DFT results

LDA gives the InNi2Zr2 (110) surface (space group Cmmm, no. 65) (thickness t = 7.5 Å) (remark: doubtful: it includes the strain energy of another functional's geometry) a γ_surf of 2.15 J/m2.
mBEEF predicts that ZrHfCS (space group R3m, no. 160) has a mean density of states in a window of roughly ±0.2 eV centred on E_F of 0.097 states/eV per atom.
BEEF-vdW gives the Ga2NiRhLa (100) surface (space group P4/nmm, no. 129) (thickness t = 6.4 Å) a work function of 3.90 eV.
GW (G0W0 from r2SCAN) predicts that Ga3AlInSb5 (space group Cm, no. 8) has a calculated band-gap energy of 1.00 eV.